Calculated properties

crystal; symmetry; system; method; remark; result
an O vacancy with added 2 F near the interface of monoclinic HfO2(001) on amorphous SiO2; -; 2.5 Å into the monoclinic HfO2 from interface 1; HISS; "one site in one model; shallow levels aren't counted"; "stable charge state with the Fermi level at the VBM of monoclinic HfO2 2 e; stable charge with the Fermi level at the CBM of monoclinic HfO2 0.00 e"
SiO2 on strained Si0.5Ge0.5(001), lattice-matched in-plane to Si; -; Si dangling bond (backed by two Si and one Ge, a model of the Pb1 centre) near the interface, 1.0 Å into the Si0.5Ge0.5 from interface 1, total charge -1, reaction: Si-H → bare Si + H in a nearby bond; r2SCAN + transition-state theory with a kT/h prefactor; "one path at one site in one model; the bonds that change differ from those named; the same calculation in HSE06 missed its lab check"; "log10 of the ZPE-corrected reverse rate constant in s⁻¹ at 125 °C 10.5; log10 of the ZPE-corrected reverse rate constant in s⁻¹ at 400 °C 11.7"
bare Pt(111) surface; -; ordered monolayer of the alcohol C8H18O (R-OH → RO* + ½ H2, R = octyl); rev-vdW-DF2; "not checked against measurements; a small difference, which magnifies errors"; "incremental reaction energy per added molecule (3.75 → 4.28 nm⁻², negative if exothermic) 0.5 eV; incremental reaction energy per added molecule (4.28 → 5.00 nm⁻², negative if exothermic) -0.5 eV"
the gas-phase ligand exchange PtF6 + SiH2I2 → PtF5I + SiH2FI; -; -; PW6B95-D3(BJ)//ωB97X-D3(BJ); "not checked against measurements; strong spin-orbit coupling is left out"; ΔH_rxn at 298 K -248.9 kJ/mol
ZrSi2; #63; one P atom captured by the Si monovacancy, the lowest of the inequivalent Si sites, P next to 2 Si and 6 Zr, including the vacancy's formation, P taken from PH3 with release of H2, removed Si referred to the pure element; r2SCAN+rVV10 on rescaled r2SCAN geometries; not checked against measurements; "energy of solution ΔE_sol (ZPE not included) -0.24 eV; heat of solution with the ZPE correction calculated in r2SCAN -0.43 eV"
fluorinated monoclinic HfO2(001) surface with 7.6 bridging F atoms per nm²; -; "surface O atom (bonded to 2 Hf, and to Si of the adsorbate; 0.1 Å below the adsorbate-free surface's top heavy atom) beside reacted trisilylamine (split into H6NSi2 (on Hf) and SiH3 (on O)), coverage 0.95 per nm²"; r2SCAN+rVV10; "one of several forms of this termination; the surface is metastable, as it has a lower form; other products may be lower"; "smallest bonded O–Hf distance 2.12 Å; largest bonded O–Hf distance 2.16 Å; interatomic distance of the O-Si bond (substrate to adsorbate) 1.66 Å"
gaseous Y(OMe)2; -; name: dimethoxoyttrium; binary-encounter-Bethe (BEB) theory on G0W0 levels//ωB97X-D3(BJ); not checked against measurements; "peak total electron-impact ionisation cross-section 15.6 Å²; position of the maximum in the electron ionisation cross-section 72 eV"
the intermediate in the aqueous oxidation of the Si-Si bond of SiH2(SiH3)-SiH3 (a cluster model of silicon) by H2O2; -; "2 further explicit waters, etchant at 1 mol/L, multistep oxidation; at this point: with the bond whole"; ωB97M-V/SMD//B3LYP-D4; -; "Si-Si WBO (bond to leaving group) 0.96; q_IAO(central Si) 0.16 e; IAO-derived partial atomic charge on the Si being displaced 0.52 e"
adsorbed CO layer on ZrAl3(110) (D0₂₃ structure, Al-terminated); -; 1.47 nm² cell; rev-vdW-DF2; not checked against measurements; "average E_ads at 0.7 adsorbates/nm², negative for exothermic adsorption -1.08 eV; average E_ads at 2.0 adsorbates/nm², negative for exothermic adsorption -1.05 eV; average E_ads at 4.1 adsorbates/nm², negative for exothermic adsorption -0.92 eV; average E_ads at 6.1 adsorbates/nm², negative for exothermic adsorption -0.86 eV; average E_ads at 8.2 adsorbates/nm², negative for exothermic adsorption -0.84 eV; average E_ads at 10.2 adsorbates/nm², negative for exothermic adsorption -0.82 eV"
EtSH adsorbed on bare IrO2(110); -; coverage 0.83 per nm², intact; r2SCAN+rVV10; "this method missed its lab check; the thin slab distorts; at best metastable, as a reacted form is lower in r2SCAN+rVV10"; adsorption energy, negative when adsorption is favourable -3.07 eV
reaction NH* → H* + N* on Al/Ni-terminated NiAl(110) precovered with 7.5 Al(CH3) per nm²; -; 0.94 nm² cell; rev-vdW-DF2; "not checked against measurements; an adsorbed state may be short-lived"; reaction energy for separately adsorbed reactants and products 0.79 eV
SiC; F-43m; Nb on Si's site at the C core of the 90° Shockley partial, Burgers vector 1/6⟨112⟩, line along ⟨110⟩, glide plane (111), core structure: glide set, with the double-period reconstruction, one defect per 12.3 Å of line; DFT (r2SCAN); -; "nearest-neighbour distance of Nb in the bulk, charge state +1 2.02 Å; Löwdin partial charge of Nb in the bulk for the +1 charge state 1.21 e"
bare (-111) surface of monoclinic ZrO2; -; reaction N2H4 → NHNH2* + H* (dissociative adsorption), 1.33 nm² cell; transition-state theory on rev-vdW-DF2//r2SCAN+rVV10; "r2SCAN+rVV10 missed its lab check on barriers; a higher saddle may lie on the way"; "log10 surface reaction rate constant (s⁻¹, from the adsorbed state, 100 °C) 1.9; log10 surface reaction rate constant (s⁻¹, from the adsorbed state, 200 °C) 4.2; log10 surface reaction rate constant (s⁻¹, from the adsorbed state, 300 °C) 5.8; log10 surface reaction rate constant (s⁻¹, from the adsorbed state, 400 °C) 6.9"
WC; P-6m2; He trapped at a vacancy of W, He next to 6 C and 8 W, including the vacancy's formation, He taken from He gas, removed W referred to the pure element; r2SCAN+rVV10 on rescaled r2SCAN geometries; not checked against measurements; "energy of solution ΔE_sol (ZPE not included) 8.04 eV; heat of solution with the ZPE correction calculated in r2SCAN 8.15 eV"
a-In-Zn-O (cation ratio In:Zn = 5:1); -; O atom (bonded to 4 In at 2.08 to 2.20 Å), defect-free, quenched sample 3; r2SCAN with semicore states; "such values missed their lab check; a learned potential made the glass"; ¹⁷O quadrupolar coupling constant C_Q 2.04 MHz
a bilayer of SnSSe (Se-Sn-S from the bottom) on GaSe midway between AbbA BcA and AbbA CaB stacking; -; sites lettered from the bottom, anions in capitals, strained to a common lattice; rev-vdW-DF2; not checked against measurements; Δφ (electrostatic potential in vacuum, above minus below) -400.4 mV